* molybdenum disilicide (MoSi2) [I4/mmm, #139], C11b structure, uniaxial [100] tension superimposed on a constant hydrostatic tensile stress of 2 GPa, other stress components relaxed, stress and strain relative to the hydrostatic state: GGA-PBEsol true tensile stress at 1% strain 3.60 GPa, true tensile stress at 2.5% strain 8.68 GPa, true tensile stress at 5% strain 16.3 GPa, true tensile stress at 7.5% strain 22.9 GPa, true tensile stress at 10% strain 28.5 GPa, true tensile stress at 12.5% strain 33.0 GPa
* polar orthorhombic (Pca21) HfO2 with Co on 6.25% of the cation sites and compensating vacancies on 3.12% of the O sites, at zero stress, single quasirandom Hf30Co2O62 supercell without domain walls, tensor axes: 1 long axis, 3 along P (P = 0 in fluorite): r²SCAN+rVV10 (remark: not checked against measurements) elastic stiffness constant C11 367 GPa, elastic stiffness constant C22 382 GPa, elastic stiffness constant C33 392 GPa, elastic stiffness constant C23 129 GPa, elastic stiffness constant C13 114 GPa, elastic stiffness constant C12 141 GPa
* amorphous GaZnO_x (Ga/Zn = 1/2), Ga atom (bonded to 4 O at 1.83 to 1.88 Å) (the 3rd highest in coupling of 3 such), no defects, quench #2: r²SCAN with semicore states (remark: such values missed their lab check; a learned potential made the glass) ⁷¹Ga C_Q -11.9 MHz
* CoCp2 adsorbed on bare Ir(111), non-dissociative adsorption, θ = 0.98 nm⁻²: rev-vdW-DF2 (remark: partly dissociated, with a bond stretched by over 18%) shortest Co_ads–Ir_surf bond distance 2.45 Å
* (O2)_i in amorphous In–Ga–Zn–O (In:Ga:Zn = 5:1:3), at a void-edge site hosting molecular O2 (S = 1) at q = 0, neither O coordinated to a metal: HSE (remark: a learned potential made the glass; not checked against measurements, and a related check on crystals missed; one site in one model; includes a lasting rearrangement of the glass) E_c − ε(2-/0) 0.14 eV, E_c − ε(2-/-) -0.12 eV
* CH3C(CH3)N(a) → CH3C(CH2)N(a) + H(a) on the Al-terminated (110) face of Al3Ta: optB88-vdW//rev-vdW-DF2 (remark: the same calculation in rev-vdW-DF2 missed its lab check) forward barrier E_a,fwd, referenced to the adsorbed reactant 1.05 eV
* pristine Cu(111), octylphosphonic acid adsorbed, slab cell with a surface area of 1.48 nm²: rev-vdW-DF2//r²SCAN+rVV10 (remark: this method missed its lab check on desorption; crowded by its periodic images) molecular E_ads, negative for exothermic adsorption -1.43 eV
* low-cristobalite SiO2(101) (single-silanol coverage: 4.9 nm⁻²), band of the antisymmetric Si-O stretch of O bonded to two Si (one mode per cell) at the reacting site after the step O-H* + Si(nPr)Cl3 → O-Si(nPr)Cl2* + HCl, A_cell = 1.6 nm²: rev-vdW-DF2 (remark: the product may have lower forms) average interatomic distance in the bonds that stretch 1.635 Å
* amorphous In-Ga-Zn oxide (In:Ga:Zn = 3:1:2), In atom (bonded to 5 O; 2.53 Å from the defect) at interstitial H (charge +1; as a hydroxyl; nearest metals Zn at 2.4 Å, In at 2.5 Å, Ga at 2.6 Å, Ga at 2.9 Å and In at 2.9 Å): r²SCAN (remark: not checked against measurements; a learned potential made the glass; includes a lasting rearrangement of the glass; without the cell's charged background, about 0.2 eV higher per unit of positive charge; with the core hole its sign may differ) In 1s binding energy shift in the initial-state approximation, relative to the In mean in the pristine film 0.10 eV, initial-state contribution to the In 1s binding energy shift, referenced to the same atom with no defect present 0.09 eV
* the gas-phase reaction Ni(CH2CHCH2)Cp → Ni + cyclo[CH(CH2CHCH2)CHCHCHCH]: transition-state theory on CCSD(T)//PBE0-D3(BJ) with Lindemann falloff (remark: the same calculation in ωB97M-V missed its lab check on main-group rates; the saddle lies below the separated products; a large T1 diagnostic; a ground state's spin is unsure; the products need a change of spin) log₁₀ k_ub (s⁻¹), upper bound at T = 300 °C and p(N2) = 100 Pa -19.9
* amorphous TiO2 with 4.1 OH per nm², carrying the product of O-H* + MoF6 → O-MoF5* + HF (with that O pulled off the surface in the product's settled form), H2 adsorbed, lateral cell area 1.46 nm², under 10 Pa of gas: transition-state theory on optB88-vdW//r²SCAN+rVV10 (remark: not checked against measurements; one patch of a glass that a learned potential made; the precursor's own reaction is doubtful; the reference surface relaxed to a lower form) common logarithm of the fraction of sites occupied by the intact molecule at equilibrium at 250 °C, disregarding reactions -6.9
* adsorbate-free Ge(001)-(2×1), reaction Si3H8(g) → SiH(SiH3)2* + H* (dissociative adsorption) at the two atoms of one dimer (bare Ge and bare Ge), lateral cell area of 2.56 nm²: r²SCAN+rVV10 ΔE_ZPE of the intrinsic activation barrier (adsorbed state → TS) -0.05 eV, change in the transition-state energy on including ZPE, versus separated reactants -0.04 eV, ZPE(adsorbed state before reaction) − ZPE(separated reactants) 0.01 eV, ZPE contribution to the overall reaction energy, from the separated reactants to the product 0.00 eV
* freestanding (011)-oriented nonpolar Pbcn Hf0.5Zr0.5O2 thin film with a thickness of 3 cation layers, clean slab, Hf and Zr on alternating planes, indexed to a 4.9 × 5.7 × 5.2 Å bulk cell: r²SCAN+rVV10 (remark: not checked against measurements; it may have no barrier to the lower form; only metastable) surface energy σ (mean of both faces) 2.08 J/m², energy difference E − E_m (m: bulk monoclinic P21/c phase) 1784.8 meV per cation, E − E_min (E_min: lowest energy found for this film) 295 meV per cation, abs. face-to-face vacuum-level offset 0.44 eV
* amorphous phase of GeO2, reaction Ge-O + H2O → Ge-OH + H-O of one molecule with one Ge-O bond, attack at the Ge of one GeO4 unit, 1.76 Å bond taken as typical, leaving O shared by 2 Ge with a bridging angle of 126°: transition-state theory on r²SCAN+rVV10 (remark: not checked against measurements; a learned potential made the glass; other bonds change too; the highest of 2 saddles; includes the molecule's move from another atom, where it may react more easily; no tunnelling or back reaction) decadic logarithm of the kinetic prefactor in s⁻¹ with the zero-point vibrational term at 25 °C 14.5, log10(k/s⁻¹) at 400 °C, with the molecule already next to the bond 2.9, decadic logarithm of the kinetic prefactor in s⁻¹ with the zero-point vibrational term at 400 °C 13.7, log10(k/s⁻¹) at 900 °C, with the molecule already next to the bond 7.2, decadic logarithm of the kinetic prefactor in s⁻¹ with the zero-point vibrational term at 900 °C 13.4
* electron-attachment-induced dissociation of gaseous SnBr into Br⁻ and a neutral tin atom: ωB97M-V//ωB97X-D3(BJ) (remark: not checked against measurements; an atom's spin-orbit lowering may be too small) thermochemical onset at 0 K 0.05 eV
* InAs (F-43m) with Se on 3.12% of the As sites (5.6×10²⁰ cm⁻³), periodic array of neutral dopants, at the undoped r2SCAN+rVV10 lattice, no spin-orbit coupling: TASK on r²SCAN geometries (remark: the same calculation in HSE06 missed its lab check) absorption-edge blueshift of the pristine host in the rigid-band approximation (RBA) at equivalent electron doping 1.381 eV, optical effective mass of the undoped host in the rigid-band approximation at the same electron concentration 0.263 mₑ, unscreened plasma energy E_p for an equal density of conduction electrons in the frozen band structure of the undoped crystal 1.71 eV
* La-substituted rutile TiO2 (8-f.u. supercell, 2 La_Ti, 1 oxygen vacancy), (110) film with in-plane lattice fixed to SnO2, most favorable arrangement found, P1 symmetry, a ≤ b in the ideal rutile frame: GGA-PBEsol (remark: the same calculation in r2SCAN+rVV10 missed its lab check; the rutile cell is probably only metastable; the rutile cell is partly reconstructed; functionals disagree on how polar it is; for one orientation of the dopants; r2SCAN+rVV10 missed a lab check of how strain shifts anatase's soft mode; undoped rutile TiO2 comes out much too soft) soft-mode wavenumber along a 151 cm⁻¹, frequency of the b-polarised soft phonon 141 cm⁻¹, soft-mode wavenumber along c 67 cm⁻¹, soft-mode fraction of the ionic dielectric constant along a 0.11, Δε_soft/ε_ion along b 0.08, fractional soft-mode contribution to ε_ion along c 0.11
* low-density amorphous structure of InGaZnO4 at 4.75 grams per cubic centimetre, Zn atom (neighbours O at 1.87, 1.94, 2.00 and 2.11 Å; nearest metal Ga at 2.88 Å), no defects, quench #3: HSE06 ΔSCF on r²SCAN geometries (remark: not checked against measurements; a learned potential made the glass) Zn 2p core-level binding energy shift relative to the Zn average in the defect-free film -0.02 eV
* gaseous [V(NEtMe)4]2: PBE0-D3(BJ) (remark: a ground state's spin is unsure) dipole moment 0.08 D, HOMO energy level -5.58 eV, calculated ε_LUMO − ε_HOMO 4.88 eV, ZPE correction to the electronic energy 2322.5 kJ/mol, standard molar entropy at 298 K 1188 J/(mol K), harmonic IR peak position of the most intense band 1020 cm⁻¹
* sixfold-coordinated site on ScF3(100), top Sc atom (originally bonded to 6 F) carrying 1 I (the surface has 1 F fewer), A = 1.62 nm² per surface cell: r²SCAN+rVV10 Bader net atomic charge (NAC) of Sc 2.22 e, outward shift of the Sc atom -0.34 Å, shortest Sc–surface bond length 2.01 Å, number of bonds still linking the Sc atom to the surface 5
* ZrSi2 [Cmcm], (110) surface, outer planes as cut: Zr/Si/Si/Si at depths of 0.0/0.5/1.2/1.6 Å, axes: 3.7 × 14.8 × 3.7 Å: rev-vdW-DF2 (remark: not checked against measurements) surface energy σ 2.01 J/m²
* TiN(100) (clean surface), reaction Mo(NMe2)4 → C8H23MoN4* + H* (by C-H scission, on the surface's metal atoms; Mo(NMe2)4 = tetrakis(dimethylamido)molybdenum) at a full inhibitor layer of butanethiol (bound by BuSH → C4H9S* + ½ H2; 5.6 per nm²), less one molecule per cell,, lateral cell area 1.78 nm², under 10 Pa of gas: transition-state theory on optB88-vdW//r²SCAN+rVV10 (remark: not checked against measurements; from a constrained structure, not a true saddle; its electronic state is in doubt; the inhibitors move aside, over an unknown barrier; the reference layer relaxed to a lower form; with estimated vibrations) log10 k_fwd (k_fwd in s⁻¹, adsorbed reactant) at 250 °C -30.3
* O-Ru(PhEt)(Et-chd·H)* on a-Al2O3 (7.2 OH per nm²), formed by reaction of Ru(PhEt)(Et-chd) with O-H*, reaction Ru(PhEt)(Et-chd·H)* + H2 → RuH(PhEt)(Et-chd·H)* + H* (with that H on an atom that held the fragment), slab cell with a surface area of 1.11 nm²: rev-vdW-DF2//r²SCAN+rVV10 (remark: not checked against measurements; a lower path may exist; one patch of a glass that a learned potential made; the reference surface relaxed to a lower form; the slab has a lower form; the surface rearranged as it relaxed) E_TS − E(separated reactants) 0.77 eV
* a shorted capacitor of tetragonal (P4mm) PbTiO3 (001) between Ir(001) electrodes, 17 cation planes thick, ending in PbO, fcc Ir strained to fit the film, abrupt single-domain model, planes counted from the interface that the polarization points away from: r²SCAN+rVV10 (remark: not checked against measurements) out-of-plane polar shift between the cation and anion sublattices at cation layer 1 0.57 Å, out-of-plane polar shift between the cation and anion sublattices at cation layer 2 0.34 Å, out-of-plane polar shift between the cation and anion sublattices at cation layer 3 0.50 Å, out-of-plane polar shift between the cation and anion sublattices at cation layer 4 0.36 Å, out-of-plane polar shift between the cation and anion sublattices at cation layer 5 0.50 Å, out-of-plane polar shift between the cation and anion sublattices at cation layer 6 0.36 Å
* o-Hf0.5Zr0.5O2(100) on a-SiO2, Zr atom (bonded to 7 O at 2.06 to 2.39 Å and 1 H at 2.15 Å; bonded to the added H; 6.1 Å into the orthorhombic Hf0.5Zr0.5O2 from the interface) at interstitial H (charge -1; 4.1 Å into the orthorhombic Hf0.5Zr0.5O2 from the interface) in a stack: r²SCAN ΔSCF on HSE06 geometries (remark: atoms' shifts narrowly missed their lab check; one small model of the interface; the alloy is an ordered stand-in) Zr 3d BE shift vs. the same atom without the defect -0.13 eV
* gas-phase dissociation InMe(SiH3) → InMe + SiH3: B2GP-PLYP-D3(BJ)//ωB97X-D3(BJ) (remark: not checked against measurements) bond strength (BDE, 0 K) 1.06 eV
* coherent epitaxial Nb film on Mg(0001): GGA-PBEsol (remark: the same calculation in r2SCAN+rVV10 missed its lab check on wetting; the program warned about an electronic state) energy released per atom on forming the first monolayer from free gas-phase atoms (positive if exothermic) 5.81 eV
* SiO2/Si(001), Si atom (bonded to 2 O at 1.62 to 1.63 Å and 2 Si at 2.40 to 2.43 Å; 1.4 Å from the defect's centre; 0.1 Å into the amorphous SiO2 from the interface) at an O vacancy (charge 0; 1.4 Å into the amorphous SiO2 from the interface) in a stack: r²SCAN ΔSCF on HSE06 geometries (remark: atoms' shifts narrowly missed their lab check; one small model of the interface; the frozen core made Si's shifts 12% too large in test molecules) Si 2p BE shift vs. the same atom without the defect -0.45 eV
* surface reaction Al(CH3CH(CH2)CH3)3(ads) + NiCl2(ads) → Al(CH3CH(CH2)CH3)3Cl(ads) + NiCl(ads) on Al/Ni-terminated NiAl(110): RPBE//rev-vdW-DF2 (remark: this method puts whole depositions too far uphill) reaction energy for separately adsorbed reactants and products 0.18 eV
* pristine Ru(0001), pentakis(dimethylamido)tantalum adsorbed on a full inhibitor layer of acetic acid (bound by AcOH → C2H3O2* + ½ H2; 7.6 per nm²), slab cell with a surface area of 1.57 nm²: transition-state theory on optB88-vdW//r²SCAN+rVV10 (remark: not checked against measurements; with estimated vibrations) common logarithm of k_des in s⁻¹ for the molecularly adsorbed species leaving intact at 150 °C 10.9, common logarithm of k_des in s⁻¹ for the molecularly adsorbed species leaving intact at 250 °C 12.6
* otherwise H-covered Si(110), band of the Si-H stretch of SiH bonded to three Si (2 modes per cell) at the reacting site after the step SiH2Cl2(g) → SiH2Cl* + Cl* (at two bonded surface atoms (bare Si and bare Si)), 1.3 nm² cell: GGA-PBEsol (remark: not checked against measurements; the product may have lower forms) infrared band strength per cell for out-of-plane polarisation 8.6 km/mol
* 3C-SiC [F-43m], Au on C's site, charge +3, no free-carrier scattering: HSE06 (partly with r²SCAN force constants) + T-matrix and Boltzmann transport (remark: the same calculation in r2SCAN missed its lab check on dopants that give free carriers; the defect's scattering is probably a little low; from a small supercell, whose images affect the defect strongly) lattice thermal conductivity (LTC) with 1 × 10^17 defects/cm^3 at T = 300 K 537 W/m-K, κ_lat(300 K) at a defect concentration of 1×10¹⁸ cm⁻³ 513 W/m-K, lattice thermal conductivity (LTC) with 1 × 10^19 defects/cm^3 at T = 300 K 400 W/m-K, 300 K lattice thermal conductivity at a defect density of 1E20 cm-3 162 W/m-K